First-principles data

Crystal  System  Functional  Remark  Oxygen-17 quadrupolar coupling C_Q [MHz]  η_Q
InGaZnO₄ (amorphous, quench rate = 270 K/ps)  O atom (bonded to 1 In and 2 Ga; 3.01 Å from the defect) at interstitial H (charge -1; as a hydroxyl; nearest metals Ga at 2.2 Å, Ga at 2.3 Å, Ga at 2.6 Å, Zn at 2.7 Å and Ga at 2.8 Å)  r2SCAN  such values missed their lab check; a learned potential made the glass; metals trap two of the electrons, and in HSE06 such forms are almost never as stable as charge +1; includes a lasting rearrangement of the glass  5.66  0.17